First-principles data

According to r2SCAN0, Hg1 S3 Te2 Zn4 (Cm) has a calculated largest energy gap near the Fermi level of 2.582 eV and a calculated energy gap between occupied and unoccupied states of 2.582 eV. According to r²SCAN, iron substituting for tin (Fe_{Sn}) in Sn1 Ti2 (P6₃/mmc) (1 out of 12) has a substitutional energy of 1.4 eV. At the HSE06 level, Ge1 Nb2 Si2 Ta1 Ti3 (Amm2) shows an electronic density of states near the Fermi level (within about 0.4 eV) of 0.529 states/eV per atom, a G_VRH of 97.36 GPa, a Young's modulus (Voigt–Reuss–Hill average) of 248.6 GPa, a highest Γ-point phonon frequency of the simulation cell of 434.7 1/cm, a mixing energy relative to Ti₃Nb₃GeSi₂ and Ti₃Ta₃GeSi₂ in the P6̄2m structure of -0.222 meV atom⁻¹ and a Poisson's ratio (Hill) of 0.277. According to HSE06, niobium substituting for titanium (Nb_{Ti}) (site 1 of 2) in Ni3Ti-type TiPd₃ (1 out of 12) has an electronic density of states near the Fermi level (within about 0.4 eV) of 0.307 states/eV per atom. At the HSE06 level, the (001) facet of In1 Sc1 Se3 Zn1 (P2₁/m) (9.7 Å thick) shows an E_vac − E_CBM of 3.4 eV. At the PBEsol level, the (101) facet of Bi2 Ca1 Rh1 (P4/nmm) (8.2 Å thick) shows an electronic density of states near the Fermi level (within about 0.2 eV) of 0.338 states/eV per atom. According to r²SCAN, the (110) facet of Co1 In2 Sc3 (P4/mmm) (9.0 Å thick) has a mean nearest-neighbour (NN) spacing of 2.869 Å, a film thickness (nucleus to nucleus) of 7.069 Å and a minimum distance between any two atoms of 2.538 Å. At the HSE06 level, sulfur substituting for tellurium (S_{Te}) (site 2 of 5) in Hg5 Se1 Te5 Zn1 (P1) (1 out of 15) shows a calculated energy gap between occupied and unoccupied states of 0.082 eV. According to r2SCAN0, two-layer pseudowollastonite (CaSiO₃) has a calculated largest energy gap near the Fermi level of 7.601 eV and a calculated energy gap between occupied and unoccupied states of 7.601 eV. According to r2SCAN+rVV10, the (101̄0) facet of As1 Fe1 Mn1 (P6̄2m) (5.4 Å thick) has a work function φ of 4.4 eV. At the PBEsol level, Al1 In1 Te3 (P2₁/c) shows a directional harmonic mean hole mass ⟨1/m_h*⟩⁻¹ of 0.590 m_0, a G_VRH of 9.85 GPa, a Young's modulus (Voigt–Reuss–Hill average) of 25.78 GPa, a Poisson's ratio (Hill) of 0.309 and a polycrystalline longitudinal sound velocity of 2.609 km/s. According to r2SCAN+SOC, Sr2TaNb4CO8 (Imma) (close pair) has an electronic density of states near the Fermi level (within about 0.4 eV) of 0.217 states/eV per atom.